Simulation summary

gaseous CH2CHNCH2, 10 Pa diluted in 100 Pa N2 by unimolecular rate theory on ωB97M-V//PBE0-D3(BJ) (remark: this method missed its lab check on main-group rates; faster routes may be missing) -> log10 of an upper bound on the total one-step unimolecular decomposition rate in s⁻¹ (100 °C) -32.0, log10 of an upper bound on the total one-step unimolecular decomposition rate in s⁻¹ (200 °C) -21.4, log10 of an upper bound on the total one-step unimolecular decomposition rate in s⁻¹ (300 °C) -14.6, log10 of an upper bound on the total one-step unimolecular decomposition rate in s⁻¹ (400 °C) -9.9, temperature at which an upper bound on the total one-step unimolecular decomposition rate reaches 0.01 s⁻¹ 710 °C
carbon (Fd-3m, no. 227), substitutional Hg, total magnetization (μB): 1 for q = -1, 0 for q = -2 by r2SCAN (remark: such energies were too low in their lab check) -> vertical emission energy if radiative (electron capture at charge -1) 0.92 eV, vertical photoionization energy (electron release from charge -2) 1.13 eV, vertical emission energy if radiative (hole capture at charge -2) 3.23 eV, vertical photoionization energy (hole release from charge -1) 3.44 eV
gaseous RuCl(CO)⁻, triplet, anion of: carbonylchlororuthenium by r2SCAN-D4//ωB97X-D3(BJ) (remark: the singlet is spin-contaminated, so the true gap is probably about twice this) -> electronic energy of the singlet relative to the triplet 0.36 eV
wet-etch step in which F⁻(aq) cleaves the Ge-Ge bond of Ge(SiH3)2(OH)-GeH3 (cluster model of SiGe), 1 M etchant, +3 explicit H2O, direct reaction, no adduct formed by ωB97M-V/SMD//B3LYP-D4 (remark: this method missed its lab check) -> Gibbs energy of the reactant complex relative to the separated reactants (25 °C) 26.6 kJ/mol, Gibbs energy of the intermediate relative to the separated reactants (with the bond broken and a new group on the center, 25 °C) 109.1 kJ/mol, Gibbs energy of the second transition state relative to the separated reactants (H transfer, 25 °C) 131.3 kJ/mol, Gibbs energy of the product complex relative to the separated reactants (25 °C) 36.4 kJ/mol
a-SiO2 terminated by OH at an areal density of 4.1 nm⁻², band of the rock of CH3 bonded to Si (the highest in wavenumber of 3 such; 2 modes per cell) at the reacting site before the step O-H* + O-SiMe2(NMe2)* → (O)2SiMe2* + HNMe2 (earlier: SiMe2(NMe2)2 binds at O-H and loses NMe2 as HNMe2), slab model with a cell area of 1.5 nm² by PBEsol (remark: such values missed their lab check in r2SCAN+rVV10; one small patch, and a learned potential made the glass) -> harmonic wavenumber (intensity-weighted mean) 813 cm-1
first transition state in the aqueous oxidation of the Si-Si bond of SiH(OH)-Si on an edge of a ten-atom cage cut from silicon and capped with H, as on a (100) face (a cluster model of silicon) by peracetic acid, 3 further explicit waters, etchant at 1 mol/L, multistep oxidation; at this point: Si-O forms and 3 H transfers by ωB97M-V/SMD//B3LYP-D4 -> Si-Si Wiberg bond order (bond to the leaving group) 0.91, intrinsic atomic orbital charge on the central Si 0.82 e, intrinsic atomic orbital charge on the leaving Si -0.01 e, Si-O Wiberg bond order (forming bond) 0.36
gaseous BF(NH3), name: amminefluoroboron by ωB97X-D3(BJ) -> Hirshfeld charge on the B atom 0.02 e, Hirshfeld charge on the F atom -0.10 e, Hirshfeld charge on the ammine ligand 0.07 e
ceria (CeO2) (Fm-3m), N on O's site by r2SCAN with HSE06 band edges (remark: such peaks were too low in GaN; this method missed its lab check on levels) -> emission peak if radiative (electron capture at charge 0) 1.59 eV
the reactant complex of the gas-phase reaction Al(CH3)3 + SiH(OSiH3)3 → Al(Si(OSiH3)3)(CH3)2 + CH4, singlet; second reactant: a molecular model of a hydride; surface modeled: silica by r2SCAN-D4//ωB97X-D3(BJ) (remark: not checked against measurements) -> enthalpy at 298 K relative to the separated reactants -57.2 kJ/mol
tantalum arsenide (I4_1md, no. 109), free-standing wire, 0.62 nm across and running along [100],, 6 atoms per unit cell, composition Ta3As3, T = 300 K, transport along the wire axis by PBEsol + non-self-consistent spin-orbit coupling on rescaled r2SCAN geometries (remark: not checked against measurements) -> ballistic conductance (Fermi level shifted by -0.2 eV) 4.95 G₀, ballistic conductance (Fermi level shifted by -0.1 eV) 4.26 G₀, ballistic conductance (Fermi level shifted by +0.1 eV) 4.84 G₀, ballistic conductance (Fermi level shifted by +0.2 eV) 4.01 G₀
the Sc vacancy on Al/Sc-terminated L12 Al3Sc(211), ideal cut, lowest-energy termination by RPBE + transition-state theory with r2SCAN vibrations (remark: the same calculation in r2SCAN missed its lab check on pure metals' adatoms) -> log10 of the defect's own diffusion coefficient in cm²/s at 300 °C (along [01-1]) -16.7, log10 of the surface mass-transport diffusivity δD in cm³/s at 100 °C (along [01-1], stoichiometric crystal) -40.9, log10 of the surface mass-transport diffusivity δD in cm³/s at 300 °C (along [01-1], stoichiometric crystal) -29.3, log10 of the surface mass-transport diffusivity δD in cm³/s at 400 °C (along [01-1], stoichiometric crystal) -26.1
RuAl(110) / cubic 3C-SiC(111) (Si-terminated) coincidence interface containing interstitial N, 1 solute per 1.64 nm², 13:20 surface unit cell match, twist angle 16.1°, SiC strain 0.8% and -1.3% by r2SCAN (remark: this method missed its lab check; an idealized interface, with no sites tried inside the SiC) -> Rice-Wang change in the work of separation per solute atom (negative if embrittling) (solute on the RuAl fracture surface) 0.08 eV, change in the work of separation per area (solute on the RuAl fracture surface) 0.01 J/m²
Al(CH3)3* + RuCl2(CO)3* → Al(CH3)3Cl* + RuCl(CO)3* on RuAl(100) (Al termination) by harmonic transition-state theory on rev-vdW-DF2 (remark: this method missed its lab check on barriers; no saddle, as the path falls straight to the products) -> log10 of the forward rate constant in s⁻¹ (200 °C, per site at unit coverages) 13.0, log10 of the forward rate constant in s⁻¹ (300 °C, per site at unit coverages) 13.0, log10 of the forward rate constant in s⁻¹ (400 °C, per site at unit coverages) 12.8
ruthenium (P6_3/mmc, no. 194), freestanding 0.7 nm (10-10) film, 6 atomic layers, both surfaces Ru-terminated and cleaved 0.78 Å above the next layer, T = 300 K, transport along [1-210] by PBEsol + non-self-consistent spin-orbit coupling on rescaled r2SCAN geometries (remark: not checked against measurements; functionals differ widely on its moments) -> ballistic conductance per width 16.0 G₀/nm, ballistic conductance per cross-sectional area 1.77 ×10¹⁵ S/m², ratio to the bulk's ballistic conductance per area 1.22, ratio to the bulk's conductivity (at the same constant relaxation time) 0.780
an O vacancy in amorphous InGaZnO4 (cooled at 270 K/ps), 168-atom sample no. 8 by HSE06 (relaxed in HSE06) (remark: a learned potential made the glass; not checked against measurements; corrected for the glass's own relaxation) -> long-range migration barrier from the deepest site (charge +2) 1.30 eV
polar orthorhombic (Pca21) ZrO2 with Y on 6.25% of the cation sites and F on 3.12% of the anion sites, stress-free, one quasi-random Zr30Y2O62F2 cell by PBEsol (remark: not checked against measurements) -> lattice constant a 5.273 Å, lattice constant b 5.067 Å, lattice constant c 5.096 Å
SiGe (F-43m) at a substitutional B doping level of 8.7×10²⁰ cm⁻³ (Si-site dopant fraction x = 3.7%), non-SOC calculation, ordered alloy host at its undoped r2SCAN lattice constants, periodic neutral impurity array by r2SCAN (remark: not checked against measurements) -> Fermi level below the valence band edge (undoped host with as many holes in jellium) 0.328 eV
aluminum nitride, defect pair of a substitutional Mg impurity at the Al site and a vacancy on the Al sublattice, lowest-energy configuration for each charge state by HSE06 (remark: the pair may not be bound; not checked against measurements) -> relaxation volume (charge -2, Fermi level at the valence band top) 9.8 Å³, relaxation volume (charge -2, Fermi level at the conduction band bottom) -4.2 Å³, slope of the formation energy with tensile biaxial strain in the (001) plane (charge -2, Fermi level at the valence band top) -466 meV/%, slope of the formation energy with tensile strain under uniaxial stress along [100] (charge -2, Fermi level at the valence band top, minimum over orientations) -188 meV/%, slope of the formation energy with tensile strain under uniaxial stress along [100] (charge -2, Fermi level at the valence band top, maximum over orientations) -154 meV/%
Si-substituted Pca2₁ Hf0.5Zr0.5O2, 6.25% of cation sites, film constrained in plane to the (001) net of the polar phase, biaxially strained by 0%, own lowest-energy orientation, alloy modeled by one Hf15Zr15Si2O64 SQS by r2SCAN+rVV10 -> mean Bader charge of Si 3.30 e, mean Bader charge of Hf 2.73 e, mean Bader charge of Zr 2.69 e, mean Bader charge of O -1.37 e
O vacancy near the interface of SiO2 on Si0.5Ge0.5(001) at the in-plane lattice constant of Si, 2-coordinated site (all Si) in amorphous SiO2, 4.5 Å away from interface 2 by HSE06 (remark: one site in one model; shallow levels aren't counted) -> stable charge across the gap of Si0.5Ge0.5 0.00 e
gas-phase electron-impact dissociative ionization e + TeH(SiH3) → Te(SiH3)⁺ + H + 2e by B2GP-PLYP-D3(BJ)//ωB97X-D3(BJ) (remark: not checked against measurements) -> thermochemical threshold energy at 0 K 11.09 eV
monoclinic zirconia, substitutional Mg impurity at the Zr site, 1E20 defects/cm3, charge -2 each, free-carrier scattering off, lattice constants a < b < c by HSE06 (partly with r2SCAN force constants) + T-matrix and Boltzmann transport (remark: the same calculation in r2SCAN missed its lab check on dopants that give free carriers; the defect's scattering is probably a little low; the host's anharmonic force constants fit less well than usual) -> lattice thermal conductivity at 300 K (along a) 9.27 W/(m K), lattice thermal conductivity at 300 K (along b) 11.1 W/(m K), lattice thermal conductivity at 300 K (perpendicular to a and b) 8.31 W/(m K)
a regular Si-Si bond with added Cl near the interface of SiO2 on Si(001) (model 2), 1.9 Å into the Si from interface 1 by HISS (remark: one site in one model; the defect moves or rebonds away from this site; includes a wider rearrangement of the stack; not checked against measurements) -> passivation reaction energy (negative if exothermic) exchanging atoms with Cl2 molecules (Fermi level at mid-gap of Si) -0.23 eV, passivation reaction energy (negative if exothermic) from HCl, releasing 1/2 H2 (Fermi level at mid-gap of Si) 0.79 eV
H–Zr pair (neutral atoms, isolated), for the lowest-energy unrestricted determinant found by scalar-relativistic ωB97M-V (remark: unlike r2SCAN's) -> net number of unpaired spins (1.4 Å apart) 1, net number of unpaired spins (1.5 Å apart) 1